DFT results

r2SCAN+rVV10 gives TiO2 in the rutile structure with Al on 2 of the Ti sites and 1 O site left vacant in 16 formula units (lowest arrangement found, (101) film at -1% biaxial strain, space group P1, the ideal rutile cell's axes) (remark: not checked against measurements; the rutile cell can't hold a distortion that may lower it; for one orientation of the dopants; undoped rutile TiO2 comes out much too soft; includes local shifts around the defects) a mean polar displacement of Ti along a of 0.033 Å, a mean polar displacement of Ti along b of 0.033 Å and a mean polar displacement of Ti along c of 0.001 Å.
r2SCAN+rVV10//rev-vdW-DF2 predicts that CHCHCHCC on RuAl(100) with Al termination and an Cl precoverage of 5.6 per nm² (1.07 nm² cell) (remark: the same calculation in rev-vdW-DF2 missed its lab check on clean surfaces; the surface itself rearranges; the search may have missed a lower arrangement of the layer) has a formation energy (against CH4(g) and H2(g)) of 7.47 eV and a change in adsorption energy from the clean surface (positive if weaker) of -0.43 eV.
r2SCAN+rVV10 gives one Ar atom in amorphous SiO2 (densified) (at one cell's bottleneck, in a ring of 8 Si and 8 O atoms, centred 1.71 Å from the nearest atom of the undisturbed glass, closest contact Ar to O 2.52 Å, at the transition state) (remark: the glass is a bond-switching model) a harmonic wavenumber of the guest with the glass held still (highest mode) of 300 cm-1 and a harmonic wavenumber of the guest with the glass held still (2nd highest mode) of 190 cm-1.
rev-vdW-DF2 on r2SCAN+rVV10 geometries gives the reaction In-O + HF → In-F + H-O of one molecule with one In-O bond in In2O3 with an amorphous structure (mean over 3 typical bonds) (remark: the same calculation in r2SCAN+rVV10 missed its lab check on reaction energies; a learned potential made the glass; the search is unsure in glasses with a metal; at some sites the attacked bond doesn't fully break) a reaction energy (from the free gas and the empty glass, negative if favourable) of 0.27 eV.
HSE06 ΔSCF on r2SCAN+rVV10 geometries gives an N atom (in C4H12NSi; bonded to 2 C and Si, and to Al of the surface) of the adsorbed product of the step SiMe2(NMe2)2 → SiMe2(NMe2)* + NMe2* on bare (0001) surface of α-Al2O3 (coverage 0.73 per nm²) (remark: its lab check passed, but had no case like this; the product may have lower forms) a core-level N 1s binding energy (from the vacuum level of the adsorbate-free surface, calibrated to one measured line) of 404.69 eV.
HSE06 ΔSCF on r2SCAN geometries gives an O atom (of a hydroxyl; neighbours Zn at 2.01 Å (which has 4 O), Zn at 2.12 Å (4 O), In at 2.34 Å (5 O); H at 0.972 Å; 0.97 Å from the defect) at interstitial H (charge -1; as a hydroxyl; nearest metals Zn at 2.4 Å, Zn at 2.6 Å, In at 2.7 Å, In at 2.7 Å and Zn at 2.8 Å) in amorphous In-Ga-Zn oxide (In:Ga:Zn = 2:1:3) (remark: a learned potential made the glass; it may ionize in a larger cell; metals trap two of the electrons, and in HSE06 such forms are almost never as stable as charge +1; includes a lasting rearrangement of the glass; without the cell's charged background, about 0.2 eV higher per unit of positive charge) a core-level O 1s binding-energy shift (relative to its element's mean in the defect-free film) of 1.36 eV.
rev-vdW-DF2 gives AlMe2Cl on the (110) face of bare Ta (coverage 0.81 per nm², intact) (remark: the same calculation in r2SCAN+rVV10 missed its lab check; counts from the monomer, though the vapour can be largely dimers; at best metastable, as a reacted form is lower in r2SCAN+rVV10) an adsorption energy (negative if bound) of -2.00 eV.
HSE06 on r2SCAN geometries predicts that an In atom (with a share of the trapped electrons; neighbours O at 2.15, 2.16 and 2.24 Å; nearest metal In at 2.87 Å; 3.95 Å from the defect) at interstitial H (charge -1; as a hydroxyl; nearest metals Zn at 2.5 Å, Zn at 2.6 Å, Ga at 2.9 Å, In at 3.4 Å and Ga at 3.5 Å) in amorphous In-Ga-Zn-O (In:Ga:Zn = 1:1:2) (remark: such values missed their lab check, which had only other elements; a learned potential made the glass; metals trap two of the electrons, and in HSE06 such forms are almost never as stable as charge +1; the sign means little, as η is near 1) has a quadrupole coupling C_Q of ¹¹⁵In of -303 MHz and a field-gradient asymmetry η of 0.90.
r2SCAN-D4/SMD//B3LYP-D4 with 12 explicit outer waters predicts that the aqueous half-reaction [Ru(NH3)3(H2O)3]³⁺ + e⁻ ⇌ [Ru(NH3)3(H2O)3]²⁺ (remark: the method's mean absolute error on like measurements is 0.30 V) has a standard reduction potential vs SHE of -0.04 V.
r²SCAN predicts that the Σ19 [1-10](116) symmetric tilt boundary in CsCl-type IrAl (remark: not checked against measurements) has a work of separation of 4.13 J/m².
rev-vdW-DF2 predicts that the reaction MoCp(CO)2(NO)* → MoCp(CO)2* + NO* on Mo(110) precovered with 1.7 (Cp) per nm² (1.75 nm² cell) (remark: this method missed its lab check on clean surfaces' barriers; the barrier may be too high, as the path starts above the reactants' lowest state) has an energy of the transition state relative to the gas-phase reactant of -5.63 eV.
r²SCAN predicts that GaAs (F-43m) with C on 3.12% of the As sites (6.9×10²⁰ cm⁻³) (periodic array of neutral dopants, at the undoped r2SCAN lattice, no spin-orbit coupling) (remark: the same calculation in HSE06 missed its lab check) has a theoretical change in the band gap on doping (between the host-like band edges) of -0.162 eV.
ωB97M-V//ωB97X-D3(BJ) predicts that the gas-phase dissociative electron attachment e⁻ + HfBr(NMe2) → Hf(NMe2) + Br⁻ (remark: not checked against measurements; the spin-orbit correction may lower a closed shell slightly too much) has a thermochemical threshold energy at 0 K of 1.23 eV.
HSE06-D3(BJ)//r2SCAN+rVV10 gives the reaction Mo(CO)6 → Mo(CO)5* + CO at a full inhibitor layer of butylamine (bound by BuNH2 → C4H11N*; 1.7 per nm²) on amorphous Si3N4 with 4.3 NH2 and 4.3 NH per nm² (1.16 nm² cell) (remark: not checked against measurements; its edge-sharing tetrahedra may be unusually reactive; one patch of a glass that a learned potential made; the reference layer relaxed to a lower form; the slab has a lower form) a transition-state energy (relative to the separated reactants) of 0.45 eV, an activation barrier (from the adsorbed state) of 1.09 eV, a shift of the transition-state energy by the inhibitor (inhibited less uninhibited surface, each at its best site) of -0.04 eV, a reaction energy (from the separated reactants to the adsorbed products) of -0.40 eV and a reaction energy (from the separated reactants to the separated products) of -0.15 eV.
r²SCAN predicts that the perfect dislocation of 60° character in cubic CdTe (space group F-43m) (Burgers vector 1/2⟨110⟩, line along ⟨110⟩, glide plane (111), core structure: glide set, with a 5/7 ring and a single period, dipole array with cores 22 Å apart) (remark: not checked against measurements) has a smallest bond angle (at the Te core) of 83 degrees, a largest bond angle (at the Te core) of 134 degrees, a lowest change in an atom's Voronoi volume from the bulk (at the Te core) of -5.6 % and a highest change in an atom's Voronoi volume from the bulk (at the Te core) of 9.8 %.
ωB97M-V//PBE0-D3(BJ) predicts that the gas-phase reaction PH2(SiMe3) → PH2 + SiMe3 has a bond dissociation enthalpy at 298 K of 322.6 kJ/mol, a Gibbs energy of reaction at 298 K and 1 bar of 275 kJ/mol, a Gibbs energy of reaction at 500 K and 1 bar of 243 kJ/mol and a Gibbs energy of reaction at 700 K and 1 bar of 212 kJ/mol.
PW6B95-D3(BJ)//ωB97X-D3(BJ) predicts that the gas-phase ligand exchange Rh(CH2CHCH2)(CO)2 + Al(CH3)3 → Rh(CH3)(CO)2 + Al(CH2CHCH2)(CH3)2 (remark: not checked against measurements) has a transition-state enthalpy at 298 K (relative to the separated reactants, singlet path, step 1 of 2) of 24.9 kJ/mol.
HSE06 on r2SCAN geometries predicts that an In atom (bonded to 5 O; 3.27 Å from the defect) at interstitial H (charge +1; as a hydroxyl; nearest metals Zn at 2.5 Å, In at 2.6 Å, In at 2.7 Å, In at 2.9 Å and In at 3.2 Å) in amorphous In-Ga-Zn-O (In:Ga:Zn = 2:1:1) (remark: such values missed their lab check, which had only other elements; a learned potential made the glass; the sign means little, as η is near 1) has a quadrupole coupling C_Q of ¹¹⁵In of 190 MHz.
RPBE-D3//r2SCAN+rVV10 predicts that AlMe2Cl adsorbed on InP(100)-(2×2), ending in P dimers with one H each (coverage 0.72 per nm², intact) (remark: not checked against measurements; at best metastable, as a reacted form is lower in r2SCAN+rVV10) has an adsorption energy (against half a free [AlMe2Cl]2 molecule) of -0.69 eV.
r2SCAN + defect scattering theory predicts that Cl substituting for Al in an off-center position in hexagonal Zr4Al3 (space group P6/mmm) (remark: not checked against measurements; it's magnetic in only some functionals; may not be converged with the cell's size) has a residual resistivity in the dilute limit (averaged over directions) of 43.6 μΩ cm per at.%, a residual resistivity in the dilute limit (along a) of 53.2 μΩ cm per at.% and a residual resistivity in the dilute limit (along c) of 24.4 μΩ cm per at.%.
GGA-PBEsol gives Ru migration by the vacancy mechanism in Au (space group Fm-3m) (path: the lowest for long-range travel, on Au's site, paired with a vacancy of Au) (remark: a rival form or path lies close; this method missed its lab check) a migration volume (positive if pressure raises the barrier) of 4.5 Å³, a slope of the migration barrier with tensile biaxial strain in the (111) plane (minimum over orientations) of -37 meV/%, a slope of the migration barrier with tensile biaxial strain in the (111) plane (maximum over orientations) of -24 meV/%, a slope of the migration barrier with tensile strain under uniaxial stress along [100] (minimum over orientations) of -70 meV/% and a slope of the migration barrier with tensile strain under uniaxial stress along [100] (maximum over orientations) of 30 meV/%.
r²SCAN gives the Σ3 (111)[1-10] symmetric tilt grain boundary in fluorite NiSi2 a shortest Ni-Ni distance of 3.75 Å, a shortest Ni-Si distance of 2.23 Å and a shortest Si-Si distance of 2.40 Å.
PBEsol at r2SCAN's lattice gives a carbon–gallium defect pair (C_O–Ga_i) in monoclinic Ga2O3 (charge +1, at a 3-fold site of O and a 4-fold site of Ga, C1 but nearly Cs symmetry, local vibrational mode: the only one) (remark: its lab check passed, but had no case like this) a harmonic wavenumber of 907 cm-1.
CCSD(T)//ωB97X-D3(BJ) gives e + FeI(CO) → I + Fe(CO)+ + 2e (dissociative ionization, gas phase) (remark: not checked against measurements) a thermochemical threshold energy at 0 K of 10.41 eV.
LAK + Boltzmann transport with a constant mean free path gives hexagonal Ba5Ga5Sn (space group P-6m2) (r2SCAN structure) (remark: not checked against measurements) a transverse orbital magnetoresistance Δρ/ρ (averaged over three axes, with field times mean free path at 100 T nm) of 1.5 %, a transverse orbital magnetoresistance Δρ/ρ (averaged over three axes, with field times mean free path at 1000 T nm) of 41 %, a longitudinal orbital magnetoresistance Δρ/ρ (averaged over three axes, with field times mean free path at 100 T nm) of 0.57 % and a longitudinal orbital magnetoresistance Δρ/ρ (averaged over three axes, with field times mean free path at 1000 T nm) of 9.3 %.
rev-vdW-DF2 on r2SCAN+rVV10 geometries predicts that W adatom on a free-standing 1T-HfSe2 monolayer containing a single top-layer Se vacancy (remark: the same calculation in r2SCAN+rVV10 missed its lab check; may not be converged) has an energy relative to the free atom (at the transition state for passing through) of -3.59 eV and an energy relative to an adatom on the pristine sheet (at the transition state for passing through) of 1.33 eV.
B2GP-PLYP-D3(BJ)//ωB97X-D3(BJ) predicts that gaseous Mo(NtBu)2(OH) (name: bis(tert-butylimido)(hydroxo)molybdenum) (remark: not checked against measurements; spin-contaminated) has an anion vertical detachment energy of 1.46 eV.
r²SCAN gives a vacancy on the nitrogen sublattice in orthorhombic Si2N2O (space group Cmc21) (in its lowest form at each charge) (remark: the same atoms are lower as another defect; not checked against measurements) a relaxation volume (charge 0) of -3.7 Å³.
rev-vdW-DF2 predicts that MoOCl4* + Si* → MoOCl3* + SiCl* on Si-terminated tetragonal MoSi2(112) has a Mo-Cl distance in the transition state (breaking bond) of 2.94 Å, a Cl-Si distance in the transition state (forming bond) of 2.42 Å, a magnitude of the transition state's imaginary frequency (rigid slab) of 104 cm-1, a net Bader charge on the adsorbate in the transition state of -1.54 e and a zero-point correction to the forward barrier of -0.01 eV.
LAK on r2SCAN geometries predicts that an O atom (neighbours Ga at 1.90 Å (which has 3 O), Ga at 1.94 Å (5 O), Ga at 1.97 Å (4 O); 1.97 Å from the defect) at an O vacancy (charge +1; the missing O was bonded to 2 Ga and 1 Zn; nearest metals Ga at 1.1 Å, Zn at 2.1 Å, Ga at 2.8 Å, Ga at 3.0 Å and Ga at 3.2 Å) in glassy InGaZnO4 (remark: not checked against measurements; a learned potential made the glass; this form is never the stable one in HSE06) has an isotropic ¹⁷O hyperfine coupling of -59.5 MHz, a principal ¹⁷O hyperfine value (smallest in size) of -45.9 MHz, a principal ¹⁷O hyperfine value (middle in size) of -46.3 MHz and a principal ¹⁷O hyperfine value (largest in size) of -86.2 MHz.
binary-encounter-Bethe (BEB) theory on Hartree-Fock orbitals with an ωB97M-V threshold gives gaseous GeHMeCl (name: chlorohydrido(methyl)germanium) (remark: not checked against measurements) a total electron-impact ionization cross section at 70 eV of 9.95 Å², a total electron-impact ionization cross section at 100 eV of 9.41 Å², a total electron-impact ionization cross section at 200 eV of 7.14 Å², a total electron-impact ionization cross section at 500 eV of 4.04 Å² and a total electron-impact ionization cross section at 1000 eV of 2.41 Å².
optB88-vdW//r2SCAN+rVV10 gives the reaction Ru(dmbd)(CO)3 → Ru(dmbd)(CO)2* + CO* (Ru(dmbd)(CO)3 = tricarbonyl(2,3-dimethylbutadiene)ruthenium) at a full inhibitor layer of ethanol (bound by EtOH → C2H5O* + ½ H2; 5.7 per nm²) on bare Ru(0001) (1.57 nm² cell) (remark: not checked against measurements; from a constrained structure, not a true saddle; the inhibitors move aside, over an unknown barrier; the top may be a constrained point on the way into the layer) a transition-state energy (relative to the separated reactants) of 0.70 eV.